{"compound": "InO9Ta3(10-2) surface", "space_group": "P2_1/m", "system": "terminated by 2 O, with 2 O and O beneath, from the bulk band edges", "method": "HSE06", "electron affinity [eV]": 4.1}
{"compound": "BiInS(100) surface", "space_group": "C2/m", "system": "S-terminated, with Bi beneath, from the bulk band edges", "method": "r2SCAN+rVV10", "electron affinity [eV]": 4.1}
{"compound": "F3FeK2O4S(110) surface", "space_group": "Pbcn", "system": "terminated by a half-occupied layer of O, with K beneath, from the bulk band edges", "method": "r2SCAN+U", "electron affinity [eV]": 3.5}
{"compound": "CaLa2Se4", "space_group": "I-42d", "system": "(001) surface, ending in half a plane of Ca over 2 Se, from the bulk band edges", "method": "r2SCAN+rVV10", "electron affinity [eV]": 2.7}
{"compound": "AgB2O16S4(110) surface", "space_group": "P-1", "system": "O-terminated, with a half-occupied layer of O, S (out of SO), O (out of SO), a half-occupied layer of O, O, B, S, O and O beneath, from the bulk band edges", "method": "r²SCAN", "electron affinity [eV]": 8.2}
{"compound": "Au5O2Rb7(001) surface", "space_group": "Immm", "system": "Au-terminated, with 2 Rb beneath, from the bulk band edges", "method": "r²SCAN", "electron affinity [eV]": 2.4}
{"compound": "O8RbV3(001) surface", "space_group": "P2_1/m", "system": "Rb-terminated, with 2 O beneath, from the bulk band edges", "method": "r²SCAN", "electron affinity [eV]": 3.8}
{"compound": "chalcopyrite As2MgSn(101) surface", "space_group": "I-42d", "system": "terminated by a half-occupied layer of As, with Mg, As and Sn beneath, from the bulk band edges", "method": "r2SCAN+rVV10", "electron affinity [eV]": 3.8}
{"compound": "SnGeSe2", "space_group": "Pmc21", "system": "(010) surface, ending in Sn over 2 Se, from the bulk band edges", "method": "HSE06", "electron affinity [eV]": 3.5}
{"compound": "Mg3O8Ta2(001) surface", "space_group": "C2/c", "system": "terminated by a half-occupied layer of Mg, with 2 O beneath, from the bulk band edges", "method": "r²SCAN", "electron affinity [eV]": 2.5}
{"compound": "Mo2Se6W(0001) surface", "space_group": "P-6m2", "system": "Se-terminated, with Mo, Se and Se beneath, from the bulk band edges", "method": "r2SCAN+rVV10", "electron affinity [eV]": 4.1}
{"compound": "Ga2OTi6(110) surface", "space_group": "Fm-3m", "system": "terminated by 2 Ti, with Ti2Ga2O beneath, from the bulk band edges", "method": "r²SCAN", "electron affinity [eV]": 3.6}
{"compound": "2H β-CCuNS(10-10) surface", "system": "CCuNS-terminated, with CCuNS beneath, from the bulk band edges", "method": "HSE06", "electron affinity [eV]": 2.3}
{"compound": "BaLaMgO6Ru(100) surface", "space_group": "I-4", "system": "terminated by a half-occupied layer of O, with a half-occupied layer of O and BaLaMgRuO2 beneath, from the bulk band edges", "method": "r²SCAN", "electron affinity [eV]": 4.4}
{"compound": "Mg2ZrO4", "space_group": "C2/m", "system": "(100) surface, ending in O over Mg, from the bulk band edges", "method": "r²SCAN", "electron affinity [eV]": 2.0}
{"compound": "BaCaO6Sn2(010) surface", "space_group": "Pmn2_1", "system": "terminated by 2 O, with BaSn2O beneath, from the bulk band edges", "method": "HSE06", "electron affinity [eV]": 3.6}
{"compound": "La3N5Se2Ta2(101) surface", "space_group": "I4/mmm", "system": "terminated by a half-occupied layer of La, with N beneath, from the bulk band edges", "method": "HSE06", "electron affinity [eV]": 3.0}
{"compound": "ZnAl2Se4", "space_group": "I-4", "system": "(001) surface, ending in half a plane of Al over 2 Se, from the bulk band edges", "method": "HSE06", "electron affinity [eV]": 4.5}
{"compound": "NbO8Sr6(110) surface", "space_group": "Fm-3m", "system": "terminated by a half-occupied layer of Sr, with 2 O beneath, from the bulk band edges", "method": "HSE06", "electron affinity [eV]": 1.8}
{"compound": "As2Sr4Te(100) surface", "space_group": "Fd-3m", "system": "terminated by a half-occupied layer of Te, with 2 Sr beneath, from the bulk band edges", "method": "HSE06", "electron affinity [eV]": 2.3}
{"compound": "ordered Mg0.2Zn0.8Se(10-10) surface", "space_group": "P3m1", "system": "Zn5Se5-terminated, with Mg2Zn3Se5 beneath, from the bulk band edges", "method": "HSE06", "electron affinity [eV]": 4.0}
{"compound": "AgAsSr(0001) surface", "space_group": "P6_3/mmc", "system": "terminated by a half-occupied layer of Sr, with AgAs beneath, from the bulk band edges", "method": "HSE06", "remark": "The ionisation energy lies outside the usual range, so it may be wrong", "electron affinity [eV]": 0.9}
{"compound": "F2Zn(011) surface", "space_group": "Pbcn", "system": "F-terminated, with Zn beneath, from the bulk band edges", "method": "r²SCAN", "electron affinity [eV]": 3.7}
{"compound": "AgAlCd2Te4(110) surface", "space_group": "I-42m", "system": "AgAlTe2-terminated, with Te beneath, from the bulk band edges", "method": "HSE06", "electron affinity [eV]": 3.9}
{"compound": "PdSe2", "space_group": "C2/c", "system": "(100) surface, ending in Se over Pd, from the bulk band edges", "method": "r²SCAN", "electron affinity [eV]": 5.6, "expt.": "PdSe2 (Pbca): electron affinity = 4.35 eV (nanostructure, 10.5 nm thick nanosheet)"}
{"compound": "rock-salt CsF(210) surface", "system": "terminated by a half-occupied layer of CsF, with CsF beneath, from the bulk band edges", "method": "r²SCAN", "electron affinity [eV]": -0.4}
{"compound": "O3PbZr(010) surface", "space_group": "Cm", "system": "O-terminated, with O and 2 Zr beneath, from the bulk band edges", "method": "r²SCAN", "electron affinity [eV]": 2.6}
{"compound": "Li2Sn(OH)6", "space_group": "P21/c", "system": "(011) surface, ending in half a plane of H over Li, from the bulk band edges", "method": "HSE06", "electron affinity [eV]": 1.5}
{"compound": "MgO3Zn2(010) surface", "space_group": "Imm2", "system": "ZnO-terminated, with MgO beneath, from the bulk band edges", "method": "HSE06", "electron affinity [eV]": 4.0}
{"compound": "N2TiZn(101) surface", "space_group": "I-42d", "system": "terminated by a half-occupied layer of N, with Zn beneath, from the bulk band edges", "method": "HSE06", "electron affinity [eV]": 4.0}
{"compound": "Be2Sn2As3P", "space_group": "C2", "system": "(001) surface, ending in half a plane of As over Sn, from the bulk band edges", "method": "HSE06", "electron affinity [eV]": 3.6}
{"compound": "BrHK2O(100) surface", "space_group": "P2_1/m", "system": "O-terminated, with 2 K beneath, from the bulk band edges", "method": "r²SCAN", "electron affinity [eV]": 0.6}